Computed values

crystal	symmetry	theory	remark	energy of mixing from LaAlGe2 and LaAlPb2 in the P-3m1 structure [meV/atom]
PbAlLaGe	P3m1	PBEsol+SOC	doubtful: it includes the strain energy of another functional's geometry	64.26
La2Al2Pb3Ge	P3m1	LDA	-	41.75